Relaxed structures from a DFT study of an adatom of K on free-standing monolayer 1T-HfSe2

They can include metastable forms and reference structures, such as a clean host or a free molecule. Learned potentials proposed many of the starting structures, and made any amorphous part.

A slab (Hf36KSe72, net moment 1 μB), relaxed in HSE06:
109
Lattice="22.623 0 0 -11.3115 19.5921 0 0 0 19" pbc="T T F"
Se 1.901 1.098 6.774
Se 5.663 1.096 6.801
Se 9.426 1.094 6.806
Se 13.187 1.094 6.797
Se 16.953 1.096 6.768
Se 20.735 1.086 6.758
Se 0.017 4.363 6.774
Se 3.791 4.366 6.79
Se 7.544 4.361 6.817
Se 11.304 4.36 6.806
Se 15.057 4.368 6.788
Se 18.837 4.36 6.759
Se -1.884 7.62 6.789
Se 1.895 7.622 6.803
Se 5.663 7.62 6.819
Se 9.423 7.619 6.824
Se 13.187 7.621 6.81
Se 16.955 7.622 6.796
Se -3.773 10.885 6.797
Se 0.003 10.884 6.795
Se 3.776 10.881 6.811
Se 7.542 10.877 6.812
Se 11.306 10.877 6.815
Se 15.075 10.881 6.798
Se -5.657 14.147 6.797
Se -1.886 14.149 6.8
Se 1.887 14.146 6.801
Se 5.657 14.137 6.803
Se 9.426 14.122 6.796
Se 13.192 14.138 6.8
Se -7.54 17.414 6.791
Se -3.77 17.417 6.793
Se -0.002 17.417 6.799
Se 3.769 17.413 6.784
Se 7.541 17.398 6.774
Se 11.308 17.397 6.764
Hf 15.065 0 8.34
Hf -1.886 3.291 8.273
Hf 1.925 3.288 8.323
Hf 16.927 3.289 8.313
Hf -3.778 6.544 8.339
Hf 0.005 6.546 8.344
Hf -9.418 16.312 8.343
Hf 5.647 16.313 8.344
Hf 9.427 16.28 8.322
Hf -11.29 19.577 8.276
Hf -7.525 19.589 8.344
Hf 7.518 19.579 8.277
Hf 5.673 3.267 8.371
Hf 9.427 3.267 8.373
Hf 13.181 3.268 8.363
Hf 3.781 6.544 8.373
Hf 7.546 6.533 8.384
Hf 11.309 6.534 8.38
Hf 15.072 6.544 8.363
Hf -5.657 9.801 8.356
Hf -1.887 9.8 8.351
Hf 1.885 9.801 8.362
Hf 5.658 9.795 8.378
Hf 9.428 9.792 8.384
Hf 13.196 9.795 8.372
Hf 7.535 13.046 8.372
Hf 11.319 13.044 8.37
Hf -7.537 13.056 8.358
Hf -3.77 13.061 8.356
Hf -0.003 13.061 8.358
Hf 3.766 13.058 8.361
Hf -5.652 16.323 8.351
Hf -1.886 16.325 8.356
Hf 1.882 16.325 8.351
Hf -3.766 19.59 8.359
Hf -0.006 19.59 8.357
Se 0.002 2.178 9.872
Se 3.762 2.175 9.906
Se 7.541 2.171 9.934
Se 11.314 2.171 9.925
Se 15.092 2.178 9.907
Se 18.846 2.182 9.862
Se -1.886 5.424 9.884
Se 1.879 5.435 9.908
Se 5.653 5.44 9.933
Se 9.428 5.439 9.939
Se 13.202 5.44 9.925
Se 16.97 5.435 9.9
Se -3.769 8.7 9.916
Se -0.004 8.701 9.914
Se 3.765 8.709 9.938
Se 7.539 8.709 9.942
Se 11.316 8.708 9.945
Se 15.088 8.708 9.925
Se -5.653 11.973 9.916
Se -1.886 11.971 9.915
Se 1.883 11.974 9.921
Se 5.651 11.978 9.931
Se 9.428 11.977 9.932
Se 13.202 11.976 9.928
Se -7.545 15.243 9.918
Se -3.772 15.238 9.914
Se 0.002 15.24 9.92
Se 3.774 15.243 9.914
Se 7.546 15.247 9.914
Se 11.308 15.245 9.907
Se -9.44 18.511 9.885
Se -5.662 18.503 9.913
Se -1.884 18.502 9.918
Se 1.891 18.506 9.911
Se 5.671 18.514 9.886
Se 9.427 18.5 9.867
K 20.725 1.094 12.242

A slab (Hf36KSe72, net moment 1 μB), relaxed in HSE06:
109
Lattice="22.623 0 0 -11.3115 19.5921 0 0 0 19" pbc="T T F"
Se 1.911 1.101 6.74
Se 20.717 1.1 6.735
Se 11.312 17.391 6.731
Se 5.68 1.105 6.774
Se 9.434 1.098 6.805
Se 13.193 1.097 6.802
Se 16.947 1.104 6.782
Se 0.003 4.357 6.772
Se 3.796 4.365 6.775
Se 7.555 4.362 6.811
Se 11.313 4.359 6.814
Se 15.073 4.36 6.81
Se 18.83 4.364 6.776
Se -1.889 7.62 6.788
Se 1.895 7.62 6.785
Se 5.668 7.619 6.807
Se 9.431 7.616 6.815
Se 13.194 7.616 6.817
Se 16.959 7.618 6.8
Se -3.773 10.882 6.794
Se 0.003 10.884 6.787
Se 3.778 10.881 6.797
Se 7.546 10.875 6.8
Se 11.312 10.871 6.809
Se 15.078 10.874 6.798
Se -5.655 14.142 6.786
Se -1.883 14.15 6.788
Se 1.888 14.149 6.792
Se 5.659 14.143 6.785
Se 9.43 14.123 6.78
Se 13.195 14.121 6.773
Se -7.536 17.415 6.767
Se -3.763 17.421 6.783
Se 0.002 17.421 6.797
Se 3.768 17.419 6.785
Se 7.542 17.414 6.771
Hf 0.001 0.001 8.204
Hf 3.807 0.014 8.297
Hf 18.818 0.009 8.299
Hf 1.914 3.292 8.301
Hf 20.712 3.289 8.298
Hf 0.003 6.541 8.333
Hf -1.881 9.8 8.345
Hf 1.889 9.797 8.349
Hf -7.535 13.05 8.347
Hf -3.766 13.06 8.345
Hf 0.003 13.06 8.348
Hf 3.769 13.058 8.349
Hf -5.649 16.322 8.328
Hf -1.883 16.325 8.346
Hf 1.884 16.323 8.348
Hf 5.649 16.318 8.334
Hf 9.42 16.29 8.298
Hf 13.204 16.291 8.293
Hf 7.554 0.002 8.35
Hf 11.311 0 8.36
Hf 5.674 3.28 8.358
Hf 9.429 3.27 8.374
Hf 13.189 3.269 8.374
Hf 16.947 3.277 8.358
Hf -3.774 6.544 8.35
Hf 3.779 6.544 8.355
Hf 7.544 6.536 8.376
Hf 11.308 6.533 8.382
Hf 15.075 6.535 8.372
Hf -5.656 9.797 8.356
Hf 5.656 9.796 8.363
Hf 9.422 9.791 8.375
Hf 13.194 9.79 8.372
Hf 7.532 13.048 8.353
Hf 11.308 13.038 8.356
Hf 3.755 19.589 8.352
Se 0 2.164 9.849
Se -9.437 18.509 9.843
Se 9.437 18.51 9.842
Se 3.757 2.17 9.883
Se 7.535 2.173 9.924
Se 11.31 2.171 9.928
Se 15.086 2.172 9.922
Se 18.864 2.17 9.882
Se -1.882 5.429 9.892
Se 1.879 5.43 9.891
Se 5.648 5.441 9.927
Se 9.422 5.441 9.936
Se 13.199 5.442 9.937
Se 16.973 5.442 9.917
Se -3.766 8.708 9.914
Se -0.002 8.702 9.902
Se 3.764 8.708 9.922
Se 7.534 8.711 9.932
Se 11.311 8.712 9.94
Se 15.086 8.711 9.926
Se -5.655 11.979 9.912
Se -1.886 11.973 9.905
Se 1.884 11.974 9.911
Se 5.652 11.979 9.916
Se 9.423 11.981 9.924
Se 13.198 11.981 9.916
Se -7.552 15.249 9.889
Se -3.778 15.242 9.899
Se -0.001 15.238 9.91
Se 3.775 15.242 9.903
Se 7.55 15.249 9.895
Se 11.311 15.253 9.88
Se -5.67 18.506 9.886
Se -1.89 18.5 9.915
Se 1.887 18.499 9.913
Se 5.669 18.507 9.893
K -11.298 19.586 12.269

A slab (Hf36KSe72, charge -1), relaxed in r2SCAN+rVV10:
109
Lattice="22.5286 0 0 -11.2643 19.5103 0 0 0 19" pbc="T T F"
Se 1.899 1.093 6.817
Se 16.878 1.093 6.819
Se 20.652 1.086 6.81
Se 18.759 4.35 6.82
Se 0.018 4.351 6.82
Se 3.787 4.354 6.845
Se 14.99 4.354 6.848
Se 9.388 14.058 6.843
Se 7.506 17.322 6.821
Se 11.269 17.322 6.819
Se 5.647 1.092 6.863
Se 9.39 1.091 6.873
Se 13.131 1.092 6.865
Se 7.519 4.345 6.878
Se 11.258 4.344 6.878
Se -1.876 7.596 6.852
Se 1.891 7.597 6.864
Se 5.644 7.592 6.876
Se 9.389 7.588 6.89
Se 13.133 7.591 6.877
Se 16.886 7.596 6.865
Se -3.755 10.843 6.87
Se 0.004 10.843 6.87
Se 3.761 10.837 6.875
Se 7.514 10.83 6.877
Se 11.263 10.83 6.877
Se 15.016 10.837 6.873
Se -5.628 14.088 6.867
Se -1.875 14.092 6.877
Se 1.878 14.089 6.869
Se 5.632 14.078 6.864
Se 13.144 14.078 6.862
Se -7.5 17.339 6.851
Se -3.748 17.344 6.869
Se -0.001 17.345 6.871
Se 3.75 17.34 6.853
Hf -1.873 3.283 8.327
Hf -11.241 19.497 8.324
Hf 7.489 19.499 8.326
Hf 3.77 -0.001 8.401
Hf 7.516 0 8.427
Hf 11.262 -0.001 8.431
Hf 15.008 0.003 8.405
Hf 1.921 3.278 8.366
Hf 5.65 3.254 8.429
Hf 9.389 3.255 8.441
Hf 13.127 3.255 8.432
Hf 16.859 3.28 8.368
Hf -3.76 6.519 8.404
Hf 0.009 6.522 8.403
Hf 3.767 6.517 8.431
Hf 7.515 6.507 8.448
Hf 11.263 6.507 8.45
Hf 15.01 6.517 8.431
Hf -5.632 9.761 8.43
Hf -1.876 9.762 8.425
Hf 1.88 9.763 8.429
Hf 5.636 9.755 8.442
Hf 9.389 9.753 8.447
Hf 13.142 9.756 8.441
Hf -7.503 13.005 8.427
Hf -3.752 13.009 8.432
Hf 0.001 13.01 8.433
Hf 3.753 13.006 8.43
Hf 7.504 12.993 8.43
Hf 11.272 12.993 8.428
Hf -9.377 16.246 8.401
Hf 5.624 16.248 8.403
Hf 9.386 16.211 8.367
Hf -5.627 16.259 8.422
Hf -1.876 16.259 8.433
Hf 1.876 16.259 8.425
Se 0.012 2.174 9.912
Se 18.766 2.175 9.912
Se -1.875 5.399 9.945
Se -9.405 18.439 9.942
Se 5.654 18.439 9.945
Se 9.389 18.417 9.914
Se 3.743 2.17 9.962
Se 7.506 2.165 9.997
Se 11.27 2.166 9.998
Se 15.034 2.171 9.966
Se 1.874 5.409 9.966
Se 5.628 5.417 9.993
Se 9.388 5.418 10.011
Se 13.15 5.418 9.995
Se 16.904 5.409 9.968
Se -3.751 8.662 9.984
Se 0 8.661 9.983
Se 3.751 8.671 9.998
Se 7.509 8.675 10.009
Se 11.269 8.675 10.009
Se 15.027 8.672 9.997
Se -5.63 11.925 9.99
Se -1.876 11.921 9.994
Se 1.879 11.924 9.992
Se 5.633 11.931 9.999
Se 9.389 11.932 9.993
Se 13.145 11.931 9.997
Se -7.516 15.184 9.981
Se -3.756 15.178 9.991
Se 0.005 15.178 9.993
Se 3.765 15.184 9.984
Se 7.519 15.188 9.965
Se 11.26 15.187 9.963
Se -5.641 18.431 9.982
Se -1.876 18.428 9.991
Se 1.89 18.431 9.985
K 20.649 1.089 12.19

A slab (Hf36KSe72, charge -2, net moment 1 μB), relaxed in r2SCAN+rVV10:
109
Lattice="22.5286 0 0 -11.2643 19.5103 0 0 0 19" pbc="T T F"
Se 1.901 1.099 6.804
Se 20.626 1.099 6.807
Se -0.002 4.347 6.843
Se -7.502 17.338 6.844
Se 7.5 17.339 6.848
Se 11.263 17.315 6.809
Se 5.661 1.104 6.856
Se 9.396 1.095 6.895
Se 13.135 1.095 6.899
Se 16.866 1.104 6.863
Se 7.525 4.347 6.897
Se 11.266 4.344 6.912
Se 15.006 4.347 6.904
Se 3.785 4.354 6.856
Se 18.742 4.355 6.862
Se -1.886 7.596 6.882
Se 1.884 7.596 6.879
Se 5.645 7.593 6.896
Se 9.393 7.588 6.914
Se 13.138 7.587 6.917
Se 16.884 7.591 6.902
Se -3.76 10.837 6.898
Se -0.001 10.842 6.894
Se 3.759 10.839 6.897
Se 7.514 10.829 6.902
Se 11.265 10.824 6.906
Se 15.015 10.828 6.903
Se -5.631 14.08 6.882
Se -1.877 14.091 6.893
Se 1.876 14.092 6.894
Se 5.63 14.083 6.885
Se 9.388 14.056 6.865
Se 13.141 14.055 6.864
Se -3.746 17.347 6.878
Se 0.001 17.349 6.896
Se 3.746 17.348 6.884
Hf 0 0.002 8.274
Hf 3.789 0.014 8.372
Hf 7.521 0.002 8.442
Hf 18.739 0.015 8.376
Hf 1.904 3.279 8.371
Hf 5.648 3.263 8.444
Hf 20.622 3.279 8.374
Hf -3.76 6.515 8.45
Hf 0 6.512 8.424
Hf 3.761 6.516 8.442
Hf 9.381 16.223 8.376
Hf 13.149 16.222 8.375
Hf -5.627 16.257 8.423
Hf 5.628 16.259 8.428
Hf 11.264 0.002 8.461
Hf 15.006 0.001 8.45
Hf 9.391 3.257 8.468
Hf 13.137 3.256 8.473
Hf 16.879 3.262 8.452
Hf 7.514 6.508 8.469
Hf 11.266 6.505 8.483
Hf 15.016 6.508 8.477
Hf -5.631 9.756 8.467
Hf -1.878 9.758 8.454
Hf 1.877 9.759 8.452
Hf 5.631 9.757 8.463
Hf 9.386 9.751 8.475
Hf 13.143 9.751 8.477
Hf -7.503 12.997 8.451
Hf -3.753 13.007 8.454
Hf -0.001 13.008 8.457
Hf 3.752 13.008 8.454
Hf 7.502 12.999 8.45
Hf 11.264 12.988 8.455
Hf -1.876 16.259 8.45
Hf 1.876 16.258 8.454
Se 0.001 2.163 9.915
Se -9.392 18.432 9.915
Se 9.393 18.432 9.918
Se 3.738 2.16 9.966
Se 7.501 2.164 10.015
Se 11.263 2.164 10.031
Se 15.027 2.164 10.023
Se 18.793 2.159 9.973
Se -1.872 5.401 9.984
Se 1.873 5.401 9.98
Se 5.622 5.416 10.015
Se 9.382 5.418 10.038
Se 13.145 5.418 10.042
Se 16.906 5.416 10.023
Se -3.748 8.668 10.023
Se 0 8.659 10.008
Se 3.749 8.667 10.018
Se 7.504 8.674 10.033
Se 11.264 8.676 10.043
Se 15.024 8.675 10.039
Se -5.633 11.931 10.023
Se -1.878 11.924 10.019
Se 1.877 11.923 10.018
Se 5.632 11.931 10.022
Se 9.386 11.935 10.024
Se 13.143 11.935 10.025
Se -7.523 15.192 9.984
Se -3.766 15.184 10.007
Se -0.002 15.178 10.017
Se 3.764 15.182 10.01
Se 7.524 15.191 9.986
Se 11.264 15.199 9.974
Se -5.652 18.434 9.979
Se -1.885 18.427 10.016
Se 1.882 18.426 10.02
Se 5.652 18.434 9.986
K 0 0 12.196

A slab (Hf36KSe72, charge +1), relaxed in rev-vdW-DF2:
109
Lattice="22.4991 0 0 -11.2495 19.4848 0 0 0 19" pbc="T T F"
Se 1.885 1.094 6.713
Se 5.629 1.09 6.728
Se 9.374 1.089 6.731
Se 13.118 1.089 6.727
Se 16.863 1.093 6.71
Se 20.624 1.082 6.7
Se 0.015 4.334 6.712
Se 3.767 4.34 6.728
Se 7.502 4.335 6.74
Se 11.244 4.335 6.74
Se 14.98 4.34 6.725
Se 18.735 4.333 6.71
Se -1.875 7.576 6.72
Se 1.883 7.578 6.729
Se 5.63 7.578 6.741
Se 9.374 7.577 6.746
Se 13.117 7.578 6.74
Se 16.865 7.578 6.726
Se -3.752 10.823 6.721
Se 0.002 10.823 6.722
Se 3.755 10.821 6.732
Se 7.502 10.818 6.74
Se 11.246 10.818 6.74
Se 14.993 10.821 6.73
Se -5.627 14.07 6.72
Se -1.875 14.072 6.719
Se 1.877 14.07 6.722
Se 5.627 14.063 6.728
Se 9.374 14.051 6.726
Se 13.12 14.064 6.727
Se -7.501 17.321 6.72
Se -3.75 17.323 6.721
Se -0.001 17.322 6.721
Se 3.75 17.319 6.72
Se 7.503 17.304 6.711
Se 11.245 17.305 6.711
Hf -1.875 3.272 8.235
Hf -11.23 19.471 8.236
Hf 7.476 19.471 8.234
Hf 5.643 3.25 8.315
Hf 9.375 3.249 8.315
Hf 13.107 3.25 8.313
Hf 1.913 3.27 8.279
Hf 16.836 3.268 8.274
Hf -3.756 6.511 8.29
Hf 0.007 6.512 8.293
Hf 3.761 6.509 8.315
Hf 7.504 6.497 8.323
Hf 11.246 6.497 8.323
Hf 14.989 6.508 8.313
Hf -5.626 9.748 8.299
Hf -1.876 9.749 8.292
Hf 1.875 9.749 8.3
Hf 5.626 9.741 8.316
Hf 9.375 9.737 8.323
Hf 13.123 9.741 8.315
Hf -7.495 12.986 8.298
Hf -3.749 12.991 8.293
Hf -0.003 12.991 8.294
Hf 3.744 12.986 8.3
Hf 7.492 12.973 8.314
Hf 11.256 12.972 8.313
Hf -9.364 16.223 8.29
Hf -5.62 16.234 8.291
Hf -1.876 16.235 8.293
Hf 1.867 16.233 8.292
Hf 5.612 16.223 8.291
Hf 9.374 16.191 8.276
Hf -7.484 19.483 8.292
Hf -3.746 19.482 8.299
Hf -0.008 19.482 8.299
Hf 3.73 19.481 8.29
Se 0 2.166 9.845
Se 18.744 2.166 9.843
Se 9.373 18.4 9.844
Se 3.744 2.163 9.873
Se 7.5 2.158 9.887
Se 11.249 2.159 9.887
Se 15.004 2.163 9.87
Se -1.877 5.398 9.856
Se 1.871 5.409 9.873
Se 5.623 5.411 9.892
Se 9.374 5.409 9.897
Se 13.126 5.411 9.891
Se 16.877 5.407 9.87
Se -3.748 8.657 9.872
Se -0.004 8.658 9.873
Se 3.744 8.664 9.888
Se 7.497 8.661 9.897
Se 11.252 8.661 9.896
Se 15.004 8.663 9.886
Se -5.622 11.909 9.875
Se -1.876 11.907 9.87
Se 1.871 11.909 9.876
Se 5.619 11.91 9.888
Se 9.374 11.909 9.891
Se 13.13 11.91 9.886
Se -7.5 15.158 9.872
Se -3.751 15.155 9.87
Se -0.001 15.155 9.871
Se 3.749 15.158 9.873
Se 7.5 15.16 9.871
Se 11.247 15.16 9.871
Se -9.387 18.408 9.856
Se -5.628 18.4 9.872
Se -1.875 18.398 9.875
Se 1.878 18.401 9.872
Se 5.636 18.409 9.855
K 20.614 1.084 12.3

A slab (Hf64KSe128, charge +1), relaxed in r2SCAN+rVV10:
193
Lattice="30.0381 0 0 -15.019 26.0137 0 0 0 19" pbc="T T F"
Se 1.889 1.095 6.742
Se 28.157 1.086 6.739
Se 15.015 23.83 6.743
Se 5.642 1.091 6.762
Se 9.394 1.088 6.776
Se 13.145 1.087 6.787
Se 16.894 1.088 6.792
Se 20.641 1.09 6.785
Se 24.389 1.096 6.76
Se 0.011 4.345 6.752
Se 7.519 4.343 6.778
Se 11.27 4.34 6.788
Se 15.019 4.339 6.795
Se 18.766 4.34 6.795
Se 22.505 4.349 6.78
Se 26.264 4.344 6.76
Se 3.775 4.351 6.761
Se -1.881 7.592 6.776
Se 1.884 7.594 6.777
Se 5.64 7.594 6.784
Se 9.392 7.591 6.792
Se 13.143 7.589 6.797
Se 16.894 7.589 6.799
Se 20.643 7.591 6.796
Se 24.395 7.593 6.786
Se -3.758 10.841 6.787
Se 0 10.842 6.785
Se 3.758 10.842 6.789
Se 7.513 10.84 6.793
Se 11.266 10.838 6.797
Se 15.018 10.836 6.797
Se 18.771 10.837 6.796
Se 22.524 10.839 6.793
Se -5.634 14.089 6.787
Se -1.878 14.091 6.787
Se 1.878 14.091 6.79
Se 5.633 14.09 6.793
Se 9.387 14.087 6.793
Se 13.141 14.084 6.793
Se 16.895 14.084 6.789
Se 20.65 14.086 6.788
Se -7.509 17.338 6.779
Se -3.754 17.34 6.783
Se 0.001 17.342 6.787
Se 3.755 17.341 6.79
Se 7.509 17.337 6.789
Se 11.262 17.332 6.785
Se 15.017 17.33 6.78
Se 18.773 17.333 6.777
Se -9.385 20.588 6.766
Se -5.629 20.592 6.775
Se -1.876 20.594 6.783
Se 1.877 20.594 6.787
Se 5.63 20.592 6.785
Se 9.384 20.584 6.777
Se 13.139 20.569 6.762
Se 16.895 20.581 6.762
Se -11.262 23.844 6.754
Se -7.504 23.846 6.765
Se -3.751 23.847 6.778
Se 0.001 23.848 6.787
Se 3.751 23.847 6.786
Se 7.504 23.846 6.776
Se 11.262 23.831 6.752
Hf -14.996 25.999 8.248
Hf 11.268 -0.001 8.338
Hf 15.014 -0.001 8.347
Hf 18.76 -0.003 8.344
Hf -1.878 3.279 8.258
Hf 1.92 3.276 8.29
Hf 5.656 3.256 8.328
Hf 9.397 3.254 8.338
Hf 13.142 3.253 8.35
Hf 24.363 3.276 8.307
Hf -3.764 6.524 8.329
Hf 0.008 6.524 8.322
Hf 3.77 6.521 8.336
Hf 7.52 6.509 8.346
Hf -5.637 9.767 8.345
Hf -1.878 9.767 8.337
Hf 1.88 9.767 8.339
Hf 5.638 9.762 8.348
Hf -7.511 13.011 8.348
Hf -3.756 13.014 8.345
Hf 0 13.013 8.346
Hf 3.755 13.011 8.349
Hf 9.384 16.249 8.348
Hf 13.142 16.247 8.347
Hf 16.899 16.248 8.34
Hf -9.384 16.255 8.339
Hf -5.631 16.259 8.34
Hf -1.878 16.261 8.343
Hf 1.875 16.259 8.346
Hf 5.629 16.256 8.349
Hf -11.256 19.5 8.322
Hf -7.504 19.507 8.33
Hf -3.754 19.509 8.337
Hf -0.003 19.509 8.343
Hf 3.749 19.507 8.345
Hf 7.501 19.501 8.339
Hf 11.256 19.488 8.337
Hf 15.027 19.487 8.33
Hf -13.128 22.744 8.305
Hf 9.373 22.745 8.322
Hf 13.142 22.712 8.291
Hf -9.377 22.756 8.313
Hf -5.627 22.759 8.329
Hf -1.878 22.76 8.34
Hf 1.871 22.759 8.344
Hf 5.621 22.756 8.337
Hf -11.243 26.011 8.304
Hf -7.498 26.011 8.321
Hf 7.486 26.011 8.328
Hf 11.24 26 8.258
Hf 16.886 3.254 8.354
Hf 20.627 3.256 8.351
Hf 11.268 6.506 8.352
Hf 15.015 6.506 8.357
Hf 18.763 6.509 8.358
Hf 22.513 6.522 8.351
Hf 9.39 9.757 8.354
Hf 13.141 9.755 8.358
Hf 16.892 9.757 8.357
Hf 20.644 9.762 8.355
Hf 7.51 13.006 8.353
Hf 11.264 13.003 8.354
Hf 15.018 13.002 8.353
Hf 18.773 13.006 8.351
Se 0.008 2.168 9.84
Se 26.281 2.169 9.85
Se 13.146 24.923 9.841
Se 3.751 2.166 9.866
Se 7.508 2.163 9.888
Se 11.261 2.164 9.901
Se 15.016 2.165 9.909
Se 18.772 2.164 9.909
Se 22.534 2.168 9.888
Se -1.876 5.402 9.868
Se 1.877 5.411 9.875
Se 5.631 5.416 9.892
Se 9.386 5.416 9.903
Se 13.14 5.417 9.911
Se 16.894 5.418 9.914
Se 20.65 5.42 9.909
Se 24.408 5.414 9.888
Se -3.753 8.667 9.897
Se -0.001 8.664 9.893
Se 3.753 8.67 9.9
Se 7.508 8.67 9.907
Se 11.263 8.67 9.913
Se 15.018 8.671 9.915
Se 18.773 8.673 9.915
Se 22.53 8.674 9.91
Se -5.631 11.924 9.905
Se -1.878 11.92 9.902
Se 1.875 11.921 9.904
Se 5.63 11.923 9.909
Se 9.386 11.923 9.912
Se 13.142 11.924 9.913
Se 16.897 11.925 9.912
Se 20.652 11.926 9.91
Se -7.51 15.179 9.901
Se -3.756 15.177 9.902
Se -0.002 15.175 9.904
Se 3.753 15.176 9.907
Se 7.508 15.176 9.909
Se 11.264 15.176 9.908
Se 15.021 15.177 9.904
Se 18.775 15.179 9.902
Se -9.388 18.431 9.889
Se -5.635 18.43 9.895
Se -1.88 18.428 9.9
Se 1.876 18.428 9.904
Se 5.632 18.429 9.904
Se 9.387 18.429 9.901
Se 13.144 18.428 9.893
Se 16.9 18.43 9.889
Se -11.267 21.683 9.873
Se -7.515 21.681 9.883
Se -3.759 21.679 9.895
Se -0.003 21.678 9.902
Se 3.756 21.679 9.901
Se 7.514 21.682 9.893
Se 11.271 21.682 9.875
Se 15.018 21.682 9.867
Se -13.153 24.936 9.85
Se -9.392 24.93 9.873
Se -5.637 24.928 9.888
Se -1.881 24.928 9.901
Se 1.877 24.928 9.905
Se 5.637 24.93 9.897
Se 9.403 24.937 9.867
K 28.168 1.08 12.261

A slab (Hf36KSe72, net moment 1 μB), relaxed in rev-vdW-DF2:
109
Lattice="22.4991 0 0 -11.2495 19.4848 0 0 0 19" pbc="T T F"
Se 1.89 1.092 6.762
Se 5.633 1.09 6.789
Se 9.375 1.089 6.794
Se 13.116 1.09 6.793
Se 16.858 1.092 6.765
Se 20.623 1.083 6.754
Se 0.015 4.339 6.763
Se 3.774 4.344 6.783
Se 7.505 4.336 6.804
Se 11.244 4.336 6.803
Se 14.973 4.345 6.786
Se 18.732 4.339 6.763
Se -1.876 7.58 6.777
Se 1.885 7.581 6.79
Se 5.633 7.579 6.804
Se 9.374 7.577 6.814
Se 13.116 7.579 6.807
Se 16.862 7.581 6.792
Se -3.753 10.825 6.784
Se 0.002 10.825 6.783
Se 3.755 10.821 6.794
Se 7.502 10.817 6.802
Se 11.246 10.816 6.806
Se 14.993 10.821 6.797
Se 9.374 14.042 6.785
Se -5.626 14.069 6.783
Se -1.875 14.073 6.785
Se 1.876 14.07 6.785
Se 5.626 14.061 6.792
Se 13.122 14.06 6.791
Se -7.498 17.318 6.777
Se -3.748 17.322 6.782
Se -0.002 17.322 6.785
Se 3.747 17.319 6.782
Se 7.499 17.302 6.765
Se 11.249 17.3 6.762
Hf -1.875 3.275 8.284
Hf 1.918 3.273 8.327
Hf 16.831 3.272 8.328
Hf -9.364 16.222 8.35
Hf 9.375 16.187 8.327
Hf -11.226 19.471 8.282
Hf -7.482 19.482 8.349
Hf 7.475 19.471 8.287
Hf 5.643 3.249 8.378
Hf 9.375 3.249 8.382
Hf 13.105 3.249 8.38
Hf -3.758 6.512 8.352
Hf 0.007 6.513 8.35
Hf 3.761 6.51 8.378
Hf 7.504 6.497 8.391
Hf 11.245 6.497 8.392
Hf 14.988 6.51 8.382
Hf -5.626 9.748 8.365
Hf -1.876 9.749 8.354
Hf 1.875 9.749 8.363
Hf 5.626 9.741 8.381
Hf 9.374 9.737 8.391
Hf 13.122 9.74 8.385
Hf -7.495 12.985 8.365
Hf -3.749 12.991 8.359
Hf -0.003 12.991 8.359
Hf 3.743 12.986 8.365
Hf 7.491 12.971 8.379
Hf 11.257 12.971 8.38
Hf -5.619 16.234 8.353
Hf -1.875 16.235 8.359
Hf 1.869 16.234 8.358
Hf 5.613 16.222 8.354
Hf -3.745 19.482 8.363
Hf -0.008 19.482 8.365
Hf 3.73 19.482 8.355
Se 0.008 2.169 9.892
Se 3.742 2.164 9.931
Se 15.006 2.164 9.935
Se 18.74 2.17 9.891
Se -1.875 5.396 9.911
Se 1.871 5.406 9.932
Se 16.877 5.406 9.934
Se -3.748 8.656 9.937
Se -0.003 8.656 9.936
Se -5.623 11.909 9.941
Se -1.876 11.906 9.937
Se 1.872 11.908 9.94
Se -7.502 15.159 9.936
Se -3.752 15.155 9.936
Se 0 15.155 9.939
Se 3.751 15.158 9.94
Se 7.503 15.16 9.933
Se 11.245 15.161 9.932
Se -9.389 18.41 9.91
Se -5.63 18.401 9.936
Se -1.876 18.399 9.94
Se 1.878 18.401 9.941
Se 5.638 18.409 9.915
Se 9.375 18.392 9.891
Se 7.498 2.158 9.954
Se 11.249 2.158 9.956
Se 5.621 5.41 9.956
Se 9.374 5.409 9.967
Se 13.126 5.41 9.958
Se 3.743 8.662 9.954
Se 7.496 8.661 9.966
Se 11.251 8.66 9.968
Se 15.004 8.662 9.958
Se 5.619 11.91 9.955
Se 9.373 11.909 9.957
Se 13.129 11.911 9.958
K 20.623 1.083 12.246
